First-principles data

Ga-site-doped GaP (F-43m) with 7.7×10²⁰ Si atoms per cm³ (3.12% of that sublattice), periodic array of neutral dopants, at the undoped r2SCAN lattice
functional: DFT (r2SCAN)
remark: not checked against measurements
spin-orbit correction to the Fermi energy measured from the conduction band minimum of the undoped host with rigid bands at the same electron density: 0.000 eV

Si-substituted GaSb (F-43m, Ga-site dopant fraction 6.25%, dopant concentration 1.1×10²¹ cm⁻³), periodic array of neutral dopants, at the undoped r2SCAN+rVV10 lattice
functional: DFT (r2SCAN)
remark: not checked against measurements
spin-orbit correction to the Fermi energy measured from the conduction band minimum of the undoped host with rigid bands at the same electron density: -0.006 eV

Mo-substituted ZnO (P63mc, Zn-site dopant fraction 1.39%, dopant density 5.9×10²⁰ cm⁻³), periodic array of neutral dopants, at the undoped r2SCAN lattice, site symmetry 3m
functional: DFT (r2SCAN)
remark: not checked against measurements
spin-orbit correction to the Fermi energy measured from the conduction band minimum of the undoped host with rigid bands at the same electron density: 0.001 eV

InSb (F-43m) with Ge on 6.25% of the In sites (9.0×10²⁰ cm⁻³), periodic array of neutral dopants, at the undoped r2SCAN+rVV10 lattice
functional: DFT (r2SCAN)
remark: not checked against measurements
spin-orbit correction to the Fermi energy measured from the conduction band minimum of the undoped host with rigid bands at the same electron density: -0.127 eV